DFT results

MS2 gives Ca₃SSe₂ in P3̄m1 (at 0.5 GPa) a volume of 24.9 Å³/atom.
hybrid DFT (HSE06) predicts that SrNi₂Si₂N in I4/mmm has an average DOS within approximately ±0.2 eV of the Fermi level of 0.236 states/eV per atom, a Voigt–Reuss–Hill shear modulus of 61.90 GPa, a Young's modulus (Voigt–Reuss–Hill average) of 161.0 GPa, a C11 of 167.4 GPa, a C12 of 96.67 GPa and a C13 of 106.1 GPa.
PBEsol+DMFT gives KNa₃TiS₄ in P4̄3m a largest screened d-shell local moment in the paramagnetic phase of 0.000 μ_B and a largest instantaneous d-shell magnetic moment of 1.483 μ_B.
DFT (r2SCAN) predicts that TiNbAs in P4/nmm has a heat of formation of -0.75 eV per atom.
SevenNet-0 (machine-learned potential) predicts that KLi₂PS₄ in I4̄2m has a lowest Γ-point phonon frequency excluding acoustic modes (imaginary reported as negative) of 72.32 cm-1.
PET-MAD-S 1.6 (machine-learned potential) predicts that Li₂ThGeSe₃S in Pm has a frequency of the highest optical mode at Γ in the computed cell of 275.3 cm-1.
PET-OMat-S (machine-learned potential) gives Ge3P4 in Fd-3m a heat of formation of 0.24 eV per atom.
DFT-LDA gives Hf₂Zr₄Ni₃Ru₃ in I4/mmm an average DOS within approximately ±0.4 eV of the Fermi level of 0.838 states/eV per atom.
PET-OMat-S (machine-learned potential) predicts that MnReAl₁₀ in Imm2 has a K_0 of 125 GPa.
hybrid DFT (HSE06) predicts that HfAgZnIn in P4mm has a volume of 18.9 Å³/atom.
SevenNet-l3i5 (machine-learned potential) predicts that Sn₄Se₃Te in Cmmm has a volume of 28.9 Å³/atom.
DFT (r2SCAN) gives AgRhGeS₄ in Imma a computed min. direct gap of 1.050 eV.
DFT (PBEsol) gives TiMo in Cmmm a K_0 of 190 GPa.
hybrid DFT (HSE06) predicts that Ga₂BN₂P in Imm2 has a unit cell dimension a of 3.199 angstrom, a unit-cell parameter b of 9.281 angstrom, a length of lattice vector c of 4.673 angstrom, a density of 5.010 g/cm^3, a mean distance to the closest neighbouring atom of 1.784 angstrom and a mean P–neighbor distance (2 nearest neighbors) of 1.986 angstrom.
DFT (PBEsol) gives PtCd₃ in Pmmm (on the lattice of PtAu3) an electron-phonon resistivity at 300 K of 4.3 micro-ohm cm.
r²SCAN+SOC predicts that Mg₂YAu₂ in I4/mmm has an average DOS within approximately ±0.2 eV of the Fermi level of 0.498 states/eV per atom.
DFT (PBEsol) predicts that TaTiGe₂ in P2/m has a lowest Γ-point phonon frequency excluding acoustic modes (imaginary reported as negative) of 25.09 cm-1.
DFT (r2SCAN) predicts that In₅Al₂As₅Sb₂ in R3m has a unit cell dimension a of 4.329 angstrom, a length of lattice vector c of 74.25 angstrom, a density of 5.152 g/cm^3 and a mean distance to the closest neighbouring atom of 2.593 angstrom.
HISS predicts that Nb₄TiN₅ in Amm2 has an average DOS within approximately ±0.2 eV of the Fermi level of 0.329 states/eV per atom.
DFT (r2SCAN) predicts that Sr₂Zn₂In₂GaSn₃ in C2 has a density of 6.146 g/cm^3, a mean distance to the closest neighbouring atom of 2.832 angstrom, a unit cell dimension a of 6.782 angstrom, a unit-cell parameter b of 11.29 angstrom, a length of lattice vector c of 6.809 angstrom and an angle between the a and c axes of the conventional cell of 94.76 degrees.
PET-OMat-S+D3(BJ) (machine-learned potential) gives Cd₂Zn₃S₂Te₃ in R3m (+2.4% biaxial strain in the (0001) plane, other dimensions held) (remark: without LO-TO splitting) a maximum zone-center phonon frequency (no LO-TO splitting) of 298 cm-1.
DFT (PBEsol) predicts that Ta2Nb3HfC6 in P3m1 has a C33 of 560.7 GPa, a C44 of 256.7 GPa, a Poisson's ratio (Hill) of 0.216, a polycrystalline P-wave velocity of 7.439 km/s, a transverse wave speed c_T in a polycrystalline solid of 4.476 km/s and a θ_D from the mean sound velocity of 659.3 K.
hybrid DFT (HSE06) predicts that InGa₂Al₃As₆ in P3m1 (+4.5% biaxial strain in the (0001) plane) has a lowest Γ-point phonon frequency excluding acoustic modes (imaginary reported as negative) of 36.92 cm-1.
DFT (r2SCAN) gives Zr₂AgAl in P4/mmm a phonon-limited in-plane resistivity ρ_ab at 300 K of 29.00 micro-ohm cm, a phonon-induced electrical resistivity in the c direction at 300 K of 56.99 micro-ohm cm, a λ_ep of 0.601 and an electron mean free path at 300 K of 4.211 nm.